DFT results

Formula  Symmetry  Method  Result
LaRuAl11  C2/m  r²SCAN  elastic stiffness constant C11 185 GPa; elastic stiffness constant C12 59.4 GPa; elastic stiffness constant C13 62.0 GPa; elastic stiffness constant C22 199 GPa; elastic stiffness constant C23 67.3 GPa; elastic stiffness constant C33 126 GPa
Ba₃O₇Pd₂  I4/mmm  r²SCAN  elastic stiffness constant C11 204 GPa; elastic stiffness constant C12 85.5 GPa; elastic stiffness constant C13 64.8 GPa; elastic stiffness constant C33 214 GPa; elastic stiffness constant C44 46.5 GPa; elastic stiffness constant C66 65.1 GPa
B₆OsTm₂  Pbam  r²SCAN  elastic stiffness constant C44 205 GPa; elastic stiffness constant C55 210 GPa; elastic stiffness constant C66 232 GPa
FePdPt4P  P4/mmm  r²SCAN  elastic stiffness constant C11 317 GPa; elastic stiffness constant C12 213 GPa; elastic stiffness constant C13 168 GPa; elastic stiffness constant C33 339 GPa; elastic stiffness constant C44 66.2 GPa; elastic stiffness constant C66 139 GPa
MnAuSb2  Pm  r²SCAN  elastic stiffness constant C11 103 GPa; elastic stiffness constant C12 72.8 GPa; elastic stiffness constant C13 44.0 GPa; elastic stiffness constant C22 97.8 GPa; elastic stiffness constant C23 45.1 GPa; elastic stiffness constant C33 130 GPa
CaMg₃O₁₂Si₄  C2  r²SCAN  elastic stiffness constant C44 83.5 GPa; elastic stiffness constant C55 44.4 GPa; elastic stiffness constant C66 69.9 GPa; elastic stiffness constant C15 27.3 GPa; elastic stiffness constant C25 21.0 GPa; elastic stiffness constant C35 31.6 GPa
BNiW  Pnma  r²SCAN  elastic stiffness constant C44 209 GPa; elastic stiffness constant C55 184 GPa; elastic stiffness constant C66 223 GPa
Pd4Cu5B  C2/m  r²SCAN  elastic stiffness constant C46 2.1 GPa
C3H19NNa2O12P2  P-1  r2SCAN+rVV10  elastic stiffness constant C24 -6.0 GPa; elastic stiffness constant C25 -0.2 GPa; elastic stiffness constant C26 -1.2 GPa; elastic stiffness constant C34 0.4 GPa; elastic stiffness constant C35 -3.9 GPa; elastic stiffness constant C36 -0.2 GPa
SnGe2TeSe2  Cmc21  r2SCAN+rVV10  elastic stiffness constant C44 8.5 GPa; elastic stiffness constant C55 4.1 GPa; elastic stiffness constant C66 -0.1 GPa
B₂LuRh₃  P6/mmm  r²SCAN  elastic stiffness constant C11 405 GPa; elastic stiffness constant C12 123 GPa; elastic stiffness constant C13 175 GPa; elastic stiffness constant C33 333 GPa; elastic stiffness constant C44 110 GPa
In₁₂Mn  Im3̄  r²SCAN  elastic stiffness constant C11 59.5 GPa; elastic stiffness constant C12 35.3 GPa; elastic stiffness constant C44 11.5 GPa
CaCuGe  Pnma  r²SCAN  elastic stiffness constant C11 98.7 GPa; elastic stiffness constant C12 32.0 GPa; elastic stiffness constant C13 41.4 GPa; elastic stiffness constant C22 161 GPa; elastic stiffness constant C23 49.1 GPa; elastic stiffness constant C33 127 GPa
C₈H₁₈Cd₂Cl₄N₂O₆  P2₁/c  r2SCAN+rVV10  elastic stiffness constant C11 25.2 GPa; elastic stiffness constant C12 24.0 GPa; elastic stiffness constant C13 18.4 GPa; elastic stiffness constant C22 35.3 GPa; elastic stiffness constant C23 15.4 GPa; elastic stiffness constant C33 68.4 GPa
Au₂Pd₃Sn₂  C2/m  r²SCAN  elastic stiffness constant C11 159 GPa; elastic stiffness constant C12 136 GPa; elastic stiffness constant C13 110 GPa; elastic stiffness constant C22 161 GPa; elastic stiffness constant C23 89.9 GPa; elastic stiffness constant C33 173 GPa
Cl₁₈Cs₂Nb₆Pb  R3̄  r2SCAN+rVV10  elastic stiffness constant C15 -6.1 GPa